Calculated properties

* TaMnFe₄Ge₂ [R-3m]: DFT-PBE density 10.23 g/cm3, ΔE vs. competing phases 5 meV atom⁻¹, cohesive energy per atom 5.06 eV/atom, DOS at EF 0.54 per eV per atom
* Pb₂PtI₆ [P2₁/c]: r2SCAN+rVV10 atomic volume 36.7 Å³/atom
* ZnCr₂TiO₆ [R3]: r2SCAN+U computed minimum direct energy gap 2.56 eV
* Mg₂Cu [Fddd]: DFT-PBE rigidity modulus 29.9 GPa, E-modulus 76 GPa